DFT results

Q: What does PET-OMat-S+D3(BJ) (machine-learned potential) give for Sb4O2S2TeSe (space group Cm) (under uniaxial strain of +2% in the [010] direction)?
A: The lowest optical-branch frequency at the BZ center (negative for an imaginary mode) is 31.61 1/cm.

Task: estimate the LDA result for NbRh2Cu (space group P4/mmm).
Answer: lowest optical-branch frequency at the BZ center (negative for an imaginary mode) 140.6 1/cm

Task: estimate the PET-OMAD-S (machine-learned potential) result for Sr6ZrO8 (space group Fm-3m).
Answer: lowest optical-branch frequency at the BZ center (negative for an imaginary mode) 68.77 1/cm, κl,avg (300 K) 4.378 W/m-K and average κL at room temperature (isotopically pure) 4.388 W/m-K

Task: estimate the PBEsol result for Mo2PtRh (space group Cmmm).
Answer: lowest optical-branch frequency at the BZ center (negative for an imaginary mode) 99.46 1/cm

Q: What does PET-OMat-S (machine-learned potential) give for HfZrSi (space group P4/nmm)?
A: The lowest optical-branch frequency at the BZ center (negative for an imaginary mode) is 92.98 1/cm.

Q: What does r²SCAN+D3(BJ) give for C4S6 (space group P2_1/c)?
A: The lowest optical-branch frequency at the BZ center (negative for an imaginary mode) is 52.12 1/cm.

Q: What does PBEsol give for CaInSeS (space group R3m) (in the unit cell of CaYSeS)?
A: The lowest optical-branch frequency at the BZ center (negative for an imaginary mode) is 96.78 1/cm.

Experimentally, unstrained BaO2 (I4/mmm) has a refractive index of 1.85 (at 589 nm, greatest principal value).
Q: What does PBEsol give for tetragonal BaO2 (space group I4/mmm) (+1.5% uniaxial strain along [001], other dimensions held)?
A: The lowest optical-branch frequency at the BZ center (negative for an imaginary mode) is 148.9 1/cm, the mean high-frequency relative permittivity is 3.640, the direction-averaged n(0) is 1.908 and the birefringence Δn (ne − no) is 0.041.